Simulation summary

With r2SCAN, we obtain for CoBi2SnO6 [R3] a computed VBM–CBM gap of 0.00 eV.
With PBEsol, we obtain for CaLa2Cu2O6 [I4/mmm] a computed VBM–CBM gap of 0.00 eV.